Calculated properties

## β′-ZnCu
DFT (PBE) results
bulk modulus: 114 GPa
expt.: bulk modulus 116.2 GPa (298 K, adiabatic)

## BeHgS$_{2}$ (R3m), +2.4% uniaxial strain along [0001]
HSE06@PBE results
calculated E$_{gap}$: 1.62 eV

## MoRuN (P4/nmm)
r2SCAN meta-GGA results
electronic density of states near the Fermi level (within about 0.2 eV): 0.659 states/eV per atom
polarization-averaged intraband plasma energy: 5.652 eV
ħω_p,ab: 6.390 eV
free-carrier plasma energy in the c direction: 3.765 eV
direction-averaged ρλ: 7.526 10⁻¹⁶ Ω m²
ρ$_{0λ}$ within the basal plane: 5.995 10⁻¹⁶ Ω m²

## Nb$_{2}$MoB$_{6}$ (R-3m)
DFT (PBEsol) results
polycrystalline longitudinal elastic wave velocity v$_{l}$: 8.910 km s⁻¹
shear sound speed (polycrystalline): 5.251 km s⁻¹
Debye temperature Θ$_{D}$ from the average sound velocity: 834.4 K

## fluorite-type NbH2 (Fm-3m), -2.4% uniaxial strain along [001]
DFT (PBE) results
electronic density of states near the Fermi level (within about 0.2 eV): 0.326 states/eV per atom
Fermi-surface average of v$_{F}$: 5.474 10⁵ m/s

## NaZnP (F-43m)
HSE06@PBE results
calculated E$_{gap}$: 1.44 eV

## PtTe (P6$_{3}$/mmc)
vdW-DF-cx results
remark: doubtful
electronic density of states near the Fermi level (within about 0.2 eV): 0.600 states/eV per atom
Fermi-surface average of v$_{F}$: 5.872 10⁵ m/s

## L12-ordered Au$_{3}$Ag
PET-MAD-S 1.6 (machine-learned potential) results
average volume per atom: 17.7 A^3/atom